Calculated properties

Re diffusion along the Σ3 (111)[1-10] symmetric tilt grain boundary in bcc Mo / RPBE (remark: the same calculation in r2SCAN missed its lab check) / segregation energy from its most stable site in bulk Mo (negative if bound): -0.46 eV